DFT results

r2SCAN+rVV10 gives the reaction O-H* + Hf(NMe2)4 → O-Hf(NMe2)3* + HNMe2 (Hf(NMe2)4 = tetrakis(dimethylamido)hafnium) on aminated m-HfO2(001) (3.8 μ-NH2 and 3.8 μ-OH per nm²) (1.06 nm² cell) (remark: not checked against measurements; the slab has a lower form) a reaction energy to the adsorbed products, relative to the separated reactants of -1.47 eV, a reaction energy between isolated reactants and isolated products of -1.20 eV, an energy of the separated products relative to the separated reactants, with surface annealing of -2.01 eV and a reaction energy for desorption of the gaseous product of 0.28 eV. r2SCAN+rVV10 gives the reaction O-[C6H11]* + HfCl4 → O-HfCl3* + [C6H11]Cl at a full inhibitor layer of 3-hexyne (bound by hexyne + H* → C6H11*; 3.1 per nm²), less one molecule per cell, on TiN(111) with a full monolayer of O at the next-layer N lattice sites and 1/3 ML H bonded to O (1.62 nm² cell) (remark: not checked against measurements; from a constrained structure, not a true saddle) an apparent activation energy relative to the separated reactants of 3.16 eV and a reaction barrier from the adsorbed state of 3.73 eV.